DFT results

With MACE-MPA-0 (machine-learned potential), we obtain for Na$_{3}$H$_{2}$F (space group No. 71) (under 1.5 GPa pressure) a softest optical mode frequency at q = 0 (negative if unstable) of 135.2 cm-1.
Calculations on BeCd$_{3}$SeTe$_{3}$ (space group No. 25) (keeping the Hg$_{3}$BeSeTe$_{3}$ lattice) with r2SCAN yield a softest optical mode frequency at q = 0 (negative if unstable) of 37.66 cm-1.
With MACE-MPA-0 (machine-learned potential), we obtain for Al$_{6}$Cu$_{2}$YLa (space group No. 38) a softest optical mode frequency at q = 0 (negative if unstable) of 94.68 cm-1.
Calculations on Zr$_{3}$Li (space group No. 194) with HSE06 yield a softest optical mode frequency at q = 0 (negative if unstable) of -58.94 cm-1.
Calculations on AgYCaSrSe$_{4}$ (space group No. 10) (-1.6% (001) biaxial strain) with r2SCAN yield a softest optical mode frequency at q = 0 (negative if unstable) of 19.39 cm-1, a relative permittivity ε$_{r}$ (electronic contribution, averaged over directions) of 6.167 and a directionally averaged long-wavelength refractive index of 2.483.
With rigid-ion Morse (force field), we obtain for ZnMg$_{3}$Ge$_{2}$O$_{8}$ (space group No. 164) a softest optical mode frequency at q = 0 (negative if unstable) of 28.30 cm-1.
With PET-MAD-S 1.6 (machine-learned potential), we obtain for TlAlF4 (space group P4/mmm) a softest optical mode frequency at q = 0 (negative if unstable) of 31.28 cm-1.
Calculations on ordered GdAs$_{0.2}$Sb$_{0.8}$ (space group No. 139) with PBEsol yield a softest optical mode frequency at q = 0 (negative if unstable) of 31.99 cm-1.
With PBEsol, we obtain for NiAuAl2 (space group R3m) a softest optical mode frequency at q = 0 (negative if unstable) of 74.58 cm-1.
With EAM (force field), we obtain for PtNiCu2 (space group I-4m2) a softest optical mode frequency at q = 0 (negative if unstable) of 143.9 cm-1.
Calculations on AgTa$_{2}$Br$_{12}$ (space group No. 2) with r2SCAN+D3(BJ) yield a softest optical mode frequency at q = 0 (negative if unstable) of 28.82 cm-1.
Calculations on AlKS$_{2}$ (space group No. 119) with MACE-MPA-0 (machine-learned potential) yield a softest optical mode frequency at q = 0 (negative if unstable) of 97.05 cm-1.
With HSE06, we obtain for Hg$_{3}$Mg$_{3}$Se$_{2}$S$_{4}$ (space group No. 8) (keeping the Cd$_{3}$Hg$_{3}$Se$_{2}$S$_{4}$ lattice) a softest optical mode frequency at q = 0 (negative if unstable) of 29.52 cm-1.
Calculations on CdZnSi$_{2}$As$_{4}$ (space group No. 82) with PBEsol yield a softest optical mode frequency at q = 0 (negative if unstable) of 56.52 cm-1.
Calculations on TiLa$_{2}$MgO$_{6}$ (space group No. 148) with SOGGA yield a softest optical mode frequency at q = 0 (negative if unstable) of -48.68 cm-1.
With PBEsol, we obtain for AlIn$_{2}$Zr (space group No. 139) a softest optical mode frequency at q = 0 (negative if unstable) of 94.84 cm-1, a ρ$_{ph}$(300 K) in the ab plane of 11.55 uOhm cm, a phonon contribution to the c-axis resistivity at room temperature of 11.99 uOhm cm, an electron-phonon interaction constant lambda of 0.195 and an electronic mean free path at room temperature of 15.75 nm.